Simulation summary

Crystal & Symmetry & Case & Theory & Remark & ¹¹⁵In isotropic hyperfine constant [MHz] & ¹¹⁵In dipolar hyperfine coupling T (A∥ = A$_{iso}$ + 2T) [MHz] \\
\hline
bixbyite indium oxide & Ia$\bar{3}$ & Ru$_\text{In}$ center, charge +1, spin 1, on the In site with 6 O at a mean 2.18 Å, about Ci symmetry, nucleus: In with 6 O at 2.13 to 2.25 Å, 3.35 Å from the atom with the most spin, mean of 2 alike & PBEsol on HSE06 geometries & the isotropic part lacks core polarization & -26.7 & 0.54 \\
zinc blende indium phosphide & - & Ge$_\text{P}$ center, charge 0, spin 1/2, about C1 symmetry, nucleus: In with 3 P at 2.56 to 2.58 Å and 1 Ge at 2.58 Å, 2.58 Å from the atom with the most spin & DD-PBE0 on HSE06 geometries & sensitive to the k-mesh; the isotropic part lacks core polarization & -66.9 & 3.01 \\